First-principles data

formula, system, method, remark, result
F-terminated Si0.5Ge0.5(100)-(2×1) surface with one F per dimer atom, "etch step (*Ge)(*GeF)(*Si)SiF + F(g) → (*Ge)(*Si)SiF2 + *GeF• (F• breaking the Si-Ge dimer bond, from the Si side), Si site with initial d(Si–F) = 1.59 Å, d(Si–Si) = 2.36 Å, d(Si–Ge) = 2.39, 2.47 Å, 1.22 nm² supercell", HSE06-D3(BJ)//r2SCAN+rVV10, not checked against measurements; one random arrangement of the alloy, ΔE_rxn (separated reactants → product) -4.27 eV
Ta(CH3O)3(NH3) adsorbed on N-terminated ε-TaN(10-11), -, rev-vdW-DF2, -, "net Bader charge of the adsorbate -0.34 e; ΔWF on adsorption, 1.12 nm² per adsorbate -1.55 eV; highest harmonic vibrational frequency of the adsorbate 3428 1/cm"
reaction Co(iPr-dad)* → Co* + iPr-dad* on Si-terminated CoSi2(111), "iPr-dad: 1,4-diisopropyl-1,4-diazabutadiene", optB88-vdW//rev-vdW-DF2, the same calculation in rev-vdW-DF2 missed its lab check; the saddle has no imaginary mode on a rigid slab; the surface itself rearranges; a much lower path may exist; DFT didn't follow the whole path, reaction barrier measured from the adsorbed reactant 1.29 eV
gas-phase ion-pair formation e⁻ + W(CO)4(SMe2) → W(CO)4⁻ + Me2S⁺ + e⁻, -, ωB97M-V//ωB97X-D3(BJ), not checked against measurements, thermodynamic energy threshold E_thr at 0 K 8.39 eV